LiCuFe2S4 (space group P-1), ion: Li, by: vacancy / the learned potential PET-OMat (on structures that it relaxed and DFT didn't) / Li vacancy migration barrier from a machine-learned potential: 0.42 eV
monoclinic NbLi₃O₄ (space group P2/c, no. 13), ion: Li, by: vacancy, directions: 1 / a learned potential (on structures that it relaxed and DFT didn't) / Li vacancy migration barrier from a machine-learned potential: 0.47 eV
orthorhombic Li₂GeO₃ (space group Pnma, no. 62), ion: Li, by: vacancy, directions: 1 / a learned potential (on structures that it relaxed and DFT didn't) / Li vacancy migration barrier from a machine-learned potential: 0.13 eV
LiNiCoO4 (space group Imma), ion: Li, by: vacancy / the learned potential PET-MAD (on structures that it relaxed and DFT didn't) / Li vacancy migration barrier from a machine-learned potential: 0.21 eV / MLIP migration energy for three-dimensional vacancy-mediated Li diffusion: 0.51 eV
tetragonal MnLiP (space group P4/nmm, no. 129), ion: Li, by: vacancy / the learned potential PET-OMat (on structures that it relaxed and DFT didn't) / Li vacancy migration barrier from a machine-learned potential: 0.04 eV / MLIP migration energy for three-dimensional vacancy-mediated Li diffusion: 0.72 eV